Calculated properties

crystal & symmetry & experimental value & method & result \\
\hline
Co2PS3(010) & P21 & - & r2SCAN & surface energy γ 0.8 J/m2 \\
Ti9O2N4 & P-3c1 & - & r2SCAN & theoretical density 5.17 g cm⁻³; formation energy with respect to competing phases 42 meV/atom; E_coh per atom 6.31 eV/atom; DOS at the Fermi level 0.42 per eV per atom \\
aluminium orthophosphate (AlPO4) & P21 & AlPO4 (phase not stated): optical gap 8.1 eV & DD-r²SCANH & calculated energy gap 10.6 eV \\
MgAl2SiN4 & Pmn21 & - & DD-r²SCANH & DD-r2SCANH minimum direct gap minus fundamental gap 0.14 eV \\
rhombohedral tetraaluminium tricarbide & - & - & diffusion Monte Carlo on cohesion (with LDA's fixed nodes) & diffusion Monte Carlo cohesive energy 5.51 eV/atom \\
K2LiMnH6(11-20) & P-3m1 & - & r2SCAN & surface energy γ 0.4 J/m2 \\
MnGa3 & Pm-3m & - & r2SCAN & largest atom-resolved magnetic moment 3.87 Bohr magnetons; magnetic polarization J 0.70 T; abs(P(EF)) 7 %; lowest energy among non-FM spin configurations, referenced to FM 15 meV per magnetic atom \\
ZnTiF6 & R-3 & - & r2SCAN & G-modulus 28.9 GPa; elastic modulus (E) 58.6 GPa \\